monolayer of NbOI₂-structured NbOFCl with its F above and its Cl below, undisplaced configuration, lattice relaxed independently by r2SCAN+rVV10 (remark: not checked against measurements) => energy difference ΔE (this structure minus the polar one) 6.47 meV per 8-atom cell